DFT results

HfMoN2 (P-6m2), neutral Mo interstitial, 32-atom cell; hybrid DFT (HSE06); density of states within about 0.4 eV of the Fermi level 0.326 states/eV per atom
Mg2Hf2Ti (I4/mmm, no. 139), neutral interstitial H atom, periodic cell with 25 atoms; r2SCAN+SOC; density of states within about 0.4 eV of the Fermi level 0.657 states/eV per atom
PtPd3Bi8 (R-3); optB86b-vdW; density of states within about 0.4 eV of the Fermi level 0.475 states/eV per atom
MgZr2Sn (I4/mmm), neutral Zr-on-Mg antisite, 36-atom cell; HSEsol; density of states within about 0.4 eV of the Fermi level 0.519 states/eV per atom
W2Mo5C7 (P-6m2, no. 187), substitutional Si on the C site (site 2 of 4), dopant: Si, 14.3%; mBEEF; density of states within about 0.4 eV of the Fermi level 0.317 states/eV per atom
ordered V3W0.5Mo0.5 (Amm2, no. 38); hybrid DFT (HSE06); density of states within about 0.4 eV of the Fermi level 0.889 states/eV per atom
FrPbSb (C2/m, no. 12), substitutional Bi on the Sb site, 1 of 12 replaced; hybrid DFT (HSE06); density of states within about 0.4 eV of the Fermi level 0.140 states/eV per atom
SrMgPdGe2 (I-4m2, no. 119), substitutional Cd on the Pd site, 1 of 5 replaced; hybrid DFT (HSE06); density of states within about 0.4 eV of the Fermi level 0.225 states/eV per atom
Ag10In3SnSb2 (Pm, no. 6); DFT-PBEsol; density of states within about 0.4 eV of the Fermi level 0.319 states/eV per atom
HfAuIn (P-6m2), Cu substituting for Au, 1 in 12; hybrid DFT (HSE06) (remark: doubtful); density of states within about 0.4 eV of the Fermi level 0.375 states/eV per atom
ordered LaPd2Sb1.5As0.5 (P-4m2, no. 115), neutral La-site vacancy, periodic cell with 30 atoms; r2SCAN+SOC; density of states within about 0.4 eV of the Fermi level 0.444 states/eV per atom
Ti3NbGe5Si3 (P2), neutral Ti vacancy (next to 5 Ge, 2 Nb, 5 Si and 2 Ti), 36-atom cell; DFT (r2SCAN); density of states within about 0.4 eV of the Fermi level 0.377 states/eV per atom
PtNi2CuAl4 (Pmmm); vdW-DF-cx; density of states within about 0.4 eV of the Fermi level 0.320 states/eV per atom
Rh2PdZn9 (P4/mmm, no. 123), neutral Pd-site vacancy, periodic cell with 48 atoms; DFT (r2SCAN); density of states within about 0.4 eV of the Fermi level 0.343 states/eV per atom
Ta4WTe10 (Cm, no. 8), neutral Te-site vacancy (site 10 of 10), periodic cell with 45 atoms; hybrid DFT (HSE06); density of states within about 0.4 eV of the Fermi level 0.580 states/eV per atom
TaPt (Pmma, no. 51), neutral Ta-site vacancy (site 2 of 2), periodic cell with 24 atoms; hybrid DFT (HSE06); density of states within about 0.4 eV of the Fermi level 0.454 states/eV per atom
MoP2 (Cmc21, no. 36), substitutional Ni on the Mo site, 1 of 12 replaced; hybrid DFT (HSE06); density of states within about 0.4 eV of the Fermi level 0.157 states/eV per atom
Sc2SbBi (Pbcm), Ge substituting for Bi, 1 in 8; hybrid DFT (HSE06); density of states within about 0.4 eV of the Fermi level 0.135 states/eV per atom
Zr3Ir2RhAl3 (P31m, no. 157), neutral Ir-site vacancy, periodic cell with 27 atoms; DFT-PBEsol; density of states within about 0.4 eV of the Fermi level 0.611 states/eV per atom
SrYPb6 (Fm-3m, no. 225), neutral antisite Sr on the Y sublattice, periodic cell with 32 atoms; LAK; density of states within about 0.4 eV of the Fermi level 0.398 states/eV per atom
ordered Al0.5Ga0.5 (Amm2, no. 38); DFT (r2SCAN); density of states within about 0.4 eV of the Fermi level 0.347 states/eV per atom
Ca3Pt4Si2 (C2/m, no. 12), substitutional Ga on the Si site, 1 of 6 replaced; DFT-PBEsol; density of states within about 0.4 eV of the Fermi level 0.475 states/eV per atom
Nb2Ge (I4/mcm, no. 140), neutral interstitial N atom, periodic cell with 24 atoms; r2SCAN+SOC; density of states within about 0.4 eV of the Fermi level 0.604 states/eV per atom
Sc6SnSe5 (C2/m), neutral Sn-on-Se antisite (site 1 of 3), 36-atom cell; r2SCAN+D3(BJ); density of states within about 0.4 eV of the Fermi level 0.472 states/eV per atom
Pd5Au4Ag2 (P-1, no. 2), substitutional Li on the Ag site, 1 of 6 replaced; hybrid DFT (HSE06); density of states within about 0.4 eV of the Fermi level 0.297 states/eV per atom
In3SbTe2 (P-3m1, no. 164); r2SCAN+D4+SOC; density of states within about 0.4 eV of the Fermi level 0.308 states/eV per atom
YNi3AlB (P6/mmm), neutral Ni vacancy, 36-atom cell; DFT (r2SCAN); density of states within about 0.4 eV of the Fermi level 0.519 states/eV per atom
NbMoN (P4/nmm), neutral Mo vacancy, 24-atom cell; DFT (r2SCAN); density of states within about 0.4 eV of the Fermi level 0.411 states/eV per atom
Nb3VGa2C2 (P3m1, no. 156); HISS; density of states within about 0.4 eV of the Fermi level 0.332 states/eV per atom
VPd2NiGe2 (P21/m, no. 11); hybrid DFT (HSE06); density of states within about 0.4 eV of the Fermi level 0.409 states/eV per atom
Ta7WC4 (Pm), Mo substituting for Ta (site 5 of 7), 1 in 14; DFT (r2SCAN); density of states within about 0.4 eV of the Fermi level 0.335 states/eV per atom
β-MoB2 (R-3m, no. 166), substitutional Ru on the Mo site, 1 of 8 replaced; DFT (LDA); density of states within about 0.4 eV of the Fermi level 0.290 states/eV per atom